{"compound": "Al3BN4", "space_group": "P-43m", "method": "r2SCAN", "remark": "doubtful: it includes the strain energy of another functional's geometry", "mixing enthalpy with respect to F-43m BN and F-43m AlN [meV atom⁻¹]": 229.6}